Calculated properties

| Crystal | Symmetry | System | Method | Remark | Electron affinity [eV] | expt. |
|---|---|---|---|---|---|---|
| TiSnS3Se | - | sheet | r2SCAN+rVV10 | doubtful | 5.57 | - |
| In3Ga2P2Sb3 | R3m | (11-20) surface, 6.5 Å film | r2SCAN+D4 | - | 4.51 | - |
| SrGeN₂(001) slab | P2₁/c | d_slab = 10.5 Å | optB88-vdW | - | 2.01 | - |
| NaCuF₃(100) slab | Pnma | d_slab = 5.6 Å | HSE06 | - | 4.00 | - |
| CoS2O6F2 | P-3 | sheet, 2 layers | HSE06 | - | 3.28 | - |
| orthorhombic GdAlO₃(100) slab | - | d_slab = 8.0 Å | HSE06 | - | 2.41 | - |
| Sr₅SnSe₆(010) slab | C2/m | d_slab = 13.1 Å | PBEsol | - | 1.84 | - |
| CdHg₂SeTe₂(100) slab | Imm2 | d_slab = 6.8 Å | HSE06 | - | 4.10 | - |
| CoC₄N₂H₄Cl₂ | Cmmm | isolated sheet, number of layers: 3 | HISS | - | 3.86 | - |
| Pb₃O₄(100) slab | Pbam | d_slab = 13.6 Å | HSE06 | - | 4.31 | - |
| ordered Rb₀.₅Na₂.₅As(010) slab | Immm | d_slab = 4.5 Å | sX-LDA | - | 2.34 | - |
| K₃NbSe₂Te₂(110) slab | Fmm2 | d_slab = 16.2 Å | r2SCAN+D3(BJ) | - | 3.75 | - |
| corundum-type Ga₂O₃(0001) slab | - | d_slab = 6.7 Å | HSE06@PBE | - | 3.46 | Ga2O3 (C2/m): electron affinity = 4 eV (approximate) |
| HfSSe | C2/m | sheet, 3 layers | vdW-DF-cx | - | 5.25 | - |
| Hf2Zr2S7Se | Cm | sheet, 1 layer | HSE06+D3(BJ) | - | 4.99 | - |
| ordered Sn₀.₅Ge₀.₅S₀.₇₅Se₁.₂₅ | Pm | isolated sheet, number of layers: 2 | HSEsol | doubtful | 5.61 | - |
| LiRhS₂(101̄0) slab | P3̄m1 | d_slab = 6.2 Å | PBEsol | - | 5.44 | - |
| CaYAgS₃(001) slab | P2₁/m | d_slab = 8.8 Å | LDA | - | 4.15 | - |
| CoC₄N₂H₈O₄ | C2/m | isolated sheet, number of layers: 2 | HSE06+D3 | - | 2.51 | - |
| In5GaSb6 | C2 | (100) surface, 20.5 Å film | HISS+SOC | - | 3.96 | - |
| Cs₂CuAuCl₂Br₄(100) slab | I4/mmm | d_slab = 3.7 Å | PBEsol | - | 5.02 | - |
| Ca₂AsH(100) slab | P4/nmm | d_slab = 4.4 Å | LDA | - | 2.02 | - |
| CaHOF(100) slab | Pmn2₁ | d_slab = 5.3 Å | HSE06 | - | 1.14 | - |
| ZnO(100) slab | Pnma | d_slab = 14.2 Å | r2SCAN+D3(BJ)-ATM | - | 4.66 | ZnO (P63mc): electron affinity = 4.3 eV (n-type) |